Calculated properties

AgScSeTe [R-3m] (at 1.5 GPa) was studied in hybrid DFT (HSE06), where its calculated minimum direct band gap equals 2.123 eV.

Within DFT (r2SCAN), RuLaCa2O6 [P-1] (on the lattice of Ba2LaRuO6) (remark: doubtful: the cells may differ in a second way, such as a distortion that only some of them made, so their differences needn't come from the stated change) is found to have a lowest q = 0 optical phonon frequency ν_opt (minus sign if imaginary) of 103.8 1/cm.

SnGeSi4 [Imm2] (at 2 GPa) was studied in DFT (r2SCAN), where its volume equals 22.2 A^3/atom.

Within PET-MAD-S 1.6 (machine-learned potential), RuIr3 [Cmmm] is found to have a volume of 14.1 A^3/atom.